Calculated properties

formula, system, functional, remark, result
otherwise clean Si(001)-2×1 with one Ge atom replacing the atom at the nearest equivalent top site not bonded to the site, "reaction BH2* → BH* + H* (decomposition of an adsorbed fragment; the group's H moves to a surface Si atom that is three or more bonds from its site, and its B atom bonds to a surface Si atom that is two bonds from its site) at the two atoms of one dimer (Si-BH2 and Si-H), 2.36 nm² surface cell", r2SCAN+rVV10, a bare dimer is flat rather than buckled in some state; the surface rearranged as it relaxed, zero-point correction to the reaction energy 0.01 eV
Si(100)-(2×1) passivated with one H per dimer atom (two per dimer), "etch step (*O)2(*SiH)SiH + F2(g) → (*O)2SiHF + *SiHF (F2 breaking the Si-Si dimer bond; O inserted in two of its back bonds), 1.18 nm² surface cell", r2SCAN+rVV10, -, zero-point correction to the reaction energy (from the separated reactants to the product) 0.10 eV
α-cristobalite SiO₂(101) with single silanols (one OH per surface Si) at 4.9 per nm², "reaction O-HfCl3* + O → O-HfOCl2* + Cl (ligand's substitution by a radical; following O-H* + HfCl4 → O-HfCl3* + HCl; the grafted Hf is bonded to one O and one OH of the surface), 1.63 nm² surface cell", r2SCAN+rVV10, -, zero-point correction to the reaction energy (from the separated reactants to the separated products) 0.02 eV